Computed values

Hf3ZrN2Te2 in P3m1; HSE06; DOS near E_F (about ±0.2 eV) 0.333 states/eV per atom
Ga5N3As2 in I4/mmm; PBEsol; reflectance (589 nm) 49.81 %; real refractive index (589 nm) 2.955; imaginary refractive index (589 nm) 2.813; real refractive index (193 nm) 1.397
Cs8AgAuBr6 in Immm; PET-OMAD-S (machine-learned potential); ΔH_f -1.39 eV atom⁻¹
K2NiF4-type Sr2VO4, (100) biaxial strain, ε_∥ = -1.5%, ε_⊥ = 0; PBEsol; DOS near E_F (about ±0.2 eV) 0.319 states/eV per atom; spin polarization around the Fermi energy 82.25 %; maximum local spin moment 0.730 Bohr magnetons; ΔE vs. the undeformed cell 7.034 meV atom⁻¹; direction-averaged in-plane stress σ_ip (positive for tension) -5.685 GPa
CuC2N3 (copper(I) dicyanamide) in Pnma, (001) in-plane biaxial strain of +2%; SevenNet-0 (machine-learned potential) (remark: doubtful: it relaxed to a cell whose proportions differ from the given one's by over 8%); direction-averaged in-plane stress σ_ip (positive for tension) 0.779 GPa
Bi2InGaC2O2 in P3m1, fixed Y2InGaC2O2 cell; SevenNet-0+D3(BJ) (machine-learned potential); Voigt–Reuss–Hill shear modulus 27.95 GPa; VRH-averaged elastic modulus E 80.07 GPa; elastic stiffness constant C11 232.4 GPa; elastic stiffness constant C12 165.1 GPa; elastic stiffness constant C13 180.5 GPa; elastic stiffness constant C33 270.7 GPa
WTeO6 in P2/m; WC (remark: doubtful: it includes the strain energy of another functional's geometry); ΔE relative to the Cmmm configuration 8.749 meV atom⁻¹
CeNi in Pm-3m; PBEsol (remark: without LO-TO splitting); highest Γ-point phonon frequency 119 cm⁻¹
Nb8Mn in I4/mmm; HSE06; ΔH_f 0.17 eV atom⁻¹
Rh3Ni in R-3m; PBEsol; DOS near E_F (about ±0.2 eV) 1.522 states/eV per atom; Fermi velocity averaged over the Fermi surface 3.755 10⁵ m/s; spin polarization around the Fermi energy -13.34 %; maximum local spin moment 0.455 Bohr magnetons
C22H24S2 in P-1, at 0.5 GPa; rVV10 (remark: doubtful); effective mass of electrons 3.31 m_0
CoBr3 (cobalt tribromide) in C2/m; HSE06; calculated electronic band gap 2.26 eV
Na3Ba3As2Bi in P-62m, P = 1.5 GPa; evGW0@r2SCAN; calculated electronic band gap 1.59 eV
Co3Cu in P63/mmc; PET-OMat-S (machine-learned potential); elastic stiffness constant C44 72.78 GPa; ν_H 0.306; polycrystalline P-wave velocity 5.828 km s⁻¹; aggregate shear-wave velocity V_S 3.084 km s⁻¹; Debye temperature from elastic wave velocities 460.1 K
C8H4Cl2O2 in C2/c; r2SCAN+D3(BJ); volume 12.1 Å3/atom
MoW2Se3Te3 in P3m1; rev-vdW-DF2; volume 23.1 Å3/atom